At the DFT (r2SCAN) level, Sr$_{2}$SbBr(101) surface [I4$_{1}$/amd, #141] (slab thickness = 11.6 Å) shows an ionisation energy of 3.1 eV.

According to DFT (PBEsol), the (100) surface of BeCN2 [I-4m2] (11.8 Å film) has an ionisation energy of 6.1 eV.

According to MS0, the (001) surface of BaSnS3 [Pnma] (14.5 Å film) has an ionisation energy of 5.0 eV.

At the DFT-LDA level, MgCd$_{2}$Zn$_{2}$S$_{5}$(100) surface [Imm2, #44] (slab thickness = 7.9 Å) shows an ionisation energy of 6.2 eV.